DFT results

We ran r²SCAN+rVV10 on LuScSb2 (I4_1/amd) and found that its net magnetization is 0.00 Bohr magnetons per atom. We ran r2SCAN meta-GGA on AgHg2AuSiSeS4 (P21) and found that its average volume per atom is 24.2 Å³ per atom. When the (112) surface of TbIrP (I41md) is calculated with r2SCAN meta-GGA, the surface energy σ is 1.31 J m-2. We ran HSE06 hybrid DFT on arsenic triselenide (Pna2_1) and found that its calculated band gap Eg is 2.26 eV. As measured, As2Se3 (phase not stated) has an optical gap of 1.78 eV (single crystal, 298 K, photon energy where absorption coefficient is 100 cm-1). We ran r2SCAN meta-GGA on the (910) Ni3Al4O9 surface (Cm) (remark: may be polar) and found that its surface energy σ is 1.46 J m-2. When Li2Sn4B9N9Se8 (P3m1) is calculated with r²SCAN+rVV10, the shear modulus G is 39 GPa and the Young's modulus is 99 GPa. We ran r²SCAN, for its lowest face on LaPrHo2Sb2Se2 (I4/mmm) and found that its surface energy γ is 0.52 J m-2 and its workfunction ϕ is 2.98 eV. We ran r²SCAN+U on Pt2In2O7 (Fd-3m) and found that its net magnetization is 0.00 Bohr magnetons per atom. We ran r2SCAN meta-GGA on Ni6Pd5Ge6 (I4/mmm) and found that its average volume per atom is 14.0 Å³ per atom. When BaSrAlTaO6 (F-43m) is calculated with an optimally tuned hybrid (PBE-based, with a spin-orbit correction), the offset of the lowest direct gap above the band gap, calculated with the optimally tuned hybrid is 0.00 eV. When K2PbCdSe4 (I-42m) is calculated with r²SCAN+rVV10, the net magnetization is 0.00 Bohr magnetons per atom. When MgMoN2 (P-6m2) is calculated with HSE06 hybrid DFT, the calculated direct band gap is 2.15 eV and the calculated band-gap energy (incl. SOC) is 0.87 eV. When barium iron tantalate (Fm-3m) (elements: metals) is calculated with r²SCAN+U, the lowest antisite pair formation energy is 0.51 eV. We ran r2SCAN meta-GGA on Nb4N5 (P6_3/mmc) (no spin) and found that its mass density is 7.71 g/cm^3, its cohesive energy Ec is 6.60 eV per atom and its electronic density of states at the Fermi level N(EF) is 0.426 per eV per atom. We ran r2SCAN meta-GGA on Gd3NbO7 (Cmcm) and found that its formation energy is -3.56 eV per atom. We ran r2SCAN meta-GGA on RhCu12Ga3 (P4/mmm) and found that its formation energy is -0.09 eV per atom.